DFT results

D03-ordered AlFe3 by PBEsol → cell parameter a 5.662 Å, crystallographic density D_x 7.120 g/cm^3, mean nearest-neighbour (NN) spacing 2.452 Å, shortest nearest-neighbor distance 2.452 Å; vs experiment: a = 5.792 Å (BiF3 type (D03)), density 6.72 g/cm³
Y2ScInN4 (Cm), Ba substituting for Y (site 2 of 2), 12.5% Ba by r2SCAN → cell parameter a 11.19 Å, length of lattice vector b 3.373 Å, unit-cell parameter c 5.925 Å, average of the 6 shortest interatomic distances from the doping site 2.616 Å, change in average atomic volume 3.461 %
In6PAs5 (Pm), Sb substituting for As (site 4 of 5), 1 in 10 by r2SCAN → cell parameter a 7.489 Å, length of lattice vector b 4.323 Å, unit-cell parameter c 10.58 Å, average of the 4 shortest interatomic distances from the doping site 2.768 Å, change in average atomic volume 1.865 %
AsIn (P3m1, no. 156), Fe(In) center, on 1 of 18 sublattice sites by PBEsol → cell parameter a 4.273 Å, unit-cell parameter c 7.024 Å, average of the 4 shortest interatomic distances from the doping site 2.401 Å, change in average atomic volume -1.643 %
Cd3S2Te (C2/m, no. 12) by r2SCAN → cell parameter a 17.56 Å, length of lattice vector b 3.991 Å, unit-cell parameter c 8.105 Å, crystallographic density D_x 6.344 g/cm^3, mean nearest-neighbour (NN) spacing 2.715 Å, angle β between the conventional lattice vectors a and c 102.9 degrees
ordered CoNiSi3.5Ge0.5 (Fmm2, no. 42) by PBE → cell parameter a 7.672 Å, length of lattice vector b 7.698 Å, unit-cell parameter c 10.83 Å
Si5C2Ge3 (C2) by PBE → cell parameter a 11.39 Å, length of lattice vector b 5.157 Å, unit-cell parameter c 8.055 Å
ordered Ge0.625Si0.375 (Pmm2, no. 25) by r2SCAN → cell parameter a 3.942 Å, length of lattice vector b 7.882 Å, unit-cell parameter c 5.575 Å
MgO6Zn5 (Cm, no. 8), In(Zn) center (site 1 of 5), on 1 of 15 sublattice sites by PBEsol → cell parameter a 11.92 Å, length of lattice vector b 3.272 Å, unit-cell parameter c 7.713 Å, average of the 4 shortest interatomic distances from the doping site 2.091 Å, change in average atomic volume 2.365 %
ordered Sc0.25Ga0.5Al0.25N (P-42m, no. 111) by PBE → cell parameter a 4.625 Å, unit-cell parameter c 4.558 Å
K3P (P63/mmc) by PBE → cell parameter a 5.736 Å, unit-cell parameter c 10.14 Å, crystallographic density D_x 1.705 g/cm^3, mean nearest-neighbour (NN) spacing 3.320 Å, shortest nearest-neighbor distance 3.312 Å; vs experiment: a = 5.691, c = 10.05 Å (Na3As type)
AgCl (F-43m, no. 216) by PBE → cell parameter a 6.052 Å, crystallographic density D_x 4.294 g/cm^3, mean nearest-neighbour (NN) spacing 2.621 Å, average distance from Ag to its 4 nearest neighbors 2.621 Å; vs experiment: AgCl (face centered cubic, Fm-3m): density 5.56 g/cm³
ordered Cd0.25Zn0.75Se (Pmm2, no. 25), (100) biaxial strain ε = +1.2% (a {110} plane of the underlying cubic structure) by PBE → cell parameter a 4.076 Å, length of lattice vector b 8.386 Å, unit-cell parameter c 5.931 Å
I2Li4PbSe2 (P4/mmm, no. 123) by PBEsol → cell parameter a 4.653 Å, unit-cell parameter c 11.30 Å
ordered MoSe0.5S1.5, two-dimensional crystal by PBEsol → cell parameter a 6.334 Å, length of lattice vector b 10.97 Å, distance between the outermost atomic planes 3.438 Å
IrCu6Al (R-3m), Sn substituting for Al, 1 in 4 by LDA → cell parameter a 4.063 Å, unit-cell parameter c 20.11 Å, average of the 8 shortest interatomic distances from the doping site 2.560 Å, change in average atomic volume 1.809 %